DFT results

At the optB88-vdW level, the (010) surface of TiTaAl4 [Amm2] (5.9 Å film) shows a calculated E_gap of 0.00 eV.
According to HSE06+D3(BJ), monoclinic SnGeSiN4 [P21/m] has a calculated E_gap of 3.20 eV.
At the WC level, the (10-10) facet of wurtzite aluminum arsenide (10.4 Å thick film) shows a calculated E_gap of 1.49 eV. In the lab, bulk AlAs (F-43m) shows a band gap of 2.16 eV (298 K).
At the PBE level, the (10-10) surface of WTiN2 [P-3m1] (9.9 Å film) shows a calculated E_gap of 0.00 eV.